Computed values

| crystal | symmetry | functional | result |
|---|---|---|---|
| Tb-AV-22 (K₃TbSi₃O₁₀H₂) | - | DFT-r2SCAN | mean Bader basin volume V<sub>Bader</sub> of K 20.2 Å3; mean Bader basin volume V<sub>Bader</sub> of Tb 14.0 Å3; mean Bader basin volume V<sub>Bader</sub> of H 1.5 Å3; mean Bader basin volume V<sub>Bader</sub> of Si 2.8 Å3; mean Bader basin volume V<sub>Bader</sub> of O 17.7 Å3 |
| Au2InSn | Pmmn | DFT-r2SCAN | mean Bader basin volume V<sub>Bader</sub> of Au 24.0 Å3; mean Bader basin volume V<sub>Bader</sub> of In 20.1 Å3; mean Bader basin volume V<sub>Bader</sub> of Sn 21.9 Å3 |